Tl3TaSe4 (thallium tantalum selenide) [I-43m] was studied in r2SCAN+rVV10, where its vibrational free energy F_vib at T = 50 K equals 14 meV per atom, its vibrational free energy F_vib at T = 100 K equals 3 meV per atom, its vibrational free energy F_vib at T = 200 K equals -35 meV per atom, its vibrational free energy F_vib at T = 298 K equals -85 meV per atom, its vibrational free energy F_vib at T = 600 K equals -281 meV per atom and its vibrational free energy F_vib at T = 1000 K equals -600 meV per atom.